DFT results

* vacancy-ordered double perovskite Cs2TeI6: HSE06 calculated least direct gap 2.13 eV
* K2CsBN2(101) (space group I4/mmm), same orientation, cut at a different position: r2SCAN+rVV10 (remark: may be polar) surface energy 0.6 J/m2
* WLiNaO4 (space group P4122): r²SCAN net moment 0.0 μB/atom
* Ir5Th (space group P6/mmm): r2SCAN+rVV10 calculated band gap 0.0 eV; vs experimental value: band gap = 0 eV (D2_d, a metal, no gap)
* Rh6MgGe4 (space group P-6m2): r²SCAN density 9.34 g/cm³, energy above competing phases 4 meV/atom, cohesive energy 5.09 eV/atom, states at Fermi level 0.38 per eV per atom
* diamond (111) surface with a mixed 1:1:1 H/NH2/OLi termination: PBEsol grafting energy 0.475 eV per site
* Ba2Si (space group Pnma): PBE density 4.35 g/cm³, energy above competing phases -20 meV/atom, cohesive energy 3.11 eV/atom, states at Fermi level 0.02 per eV per atom
* Ba3S2F2 (space group R-3m): r2SCAN+rVV10 energy of formation -3.2 eV/atom
* TaAgS3 (space group Cmcm): HSE06 calculated band gap 0.4 eV
* Hf8Ge13Te3 (space group P-1): r²SCAN density 9.92 g/cm³, energy above competing phases 26 meV/atom, cohesive energy 5.07 eV/atom, states at Fermi level 0.18 per eV per atom
* HgCdO2 (space group C2/m): r2SCAN+rVV10 energy of formation -0.9 eV/atom
* BiLi2NaCl6 (space group R-3): r2SCAN+rVV10 volume 24 Å³/atom
* Mg2CaF6 (space group Pnma): HSE06 net moment 0.0 μB/atom
* MgLiF3 (space group R3c): r²SCAN volume 10 Å³/atom
* Y2In (space group P63/mmc), (10-12) surface: PBE surface energy 1.1 J/m2
* ThNCl (space group P4/nmm): HSE06 energy of formation -2.3 eV/atom
* MgZnSe2 on GaAs at +0% strain, anion first: VASP (LAK) (remark: positive if it keeps its carrier in the second material) valence band offset 0.923 eV, conduction band offset 0.499 eV
* fourfold-coordinated vacancy in ZrO2 at Δμ(O) = −1.7 eV: our DFT code (r2SCAN, Freysoldt) (remark: Fermi level 2 eV below the conduction edge) formation energy 3.61 eV
* TiC electrode on a HfO2/SiO2 gate dielectric (2 nm/0.7 nm) with oxygen, contact and second planes containing respectively 3 nitrogen, 4 aluminum and 2 boron: VASP (PBE) threshold voltage 0.170 V, log10 of the gate leakage -4.20 A/cm², channel charge 7.90 10¹²/cm², effective work function 4.38 eV
* Sn4Au4Cs (space group P3m1): PBE energy of formation -0.2 eV/atom
* YWN3 (space group R3c), (11-20) surface: r²SCAN surface energy 1.5 J/m2
* AgLiO2(110) (space group Cmme): r2SCAN+rVV10 surface energy 0.6 J/m2
* SrLi2O2(01-13) (space group P-3m1): r²SCAN ionization energy 3.9 eV
* solid solution of 30 mol% GaSb in AlSb, Be-doped at a level of 10^20.35 cm⁻³, grown under hydrogen (10^−3 bar, 700 °C, anion share 0.6) and thermally annealed at 350 °C: VASP (PBEsol with hybrid band edges) log10 of the holes per cm³ 20.28, acceptor level 0.0242 eV, log10 of the compensating charge per cm³ 19.11, supersaturation 0.464 eV